First-principles data

According to r²SCAN+SOC, Li3Cr3SiO8 (R-3m) has a μ_orb of Cr (spins ∥ [−0.07 −0.13 1]) of -0.023 μ_B and a μ_orb of Cr (spins ∥ [0.50 1 0.02]) of -0.020 μ_B.
According to r²SCAN+SOC, ScMnCoB2 (I-4m2) has an orbital moment of Mn for c-axis magnetisation of 0.013 μ_B and an orbital moment per Mn atom (M ∥ a) of 0.012 μ_B.
At the r²SCAN+SOC level, tetragonal Al4 Mn1 Ni3 (P4/mmm) shows an orbital moment of Mn for c-axis magnetisation of 0.021 μ_B and an orbital moment per Mn atom (M ∥ a) of 0.013 μ_B.
According to r²SCAN+SOC, Co3Pt12Cu (P4/mmm) has an orbital moment of Cu for c-axis magnetisation of -0.011 μ_B and an orbital moment per Cu atom (M ∥ a) of -0.005 μ_B.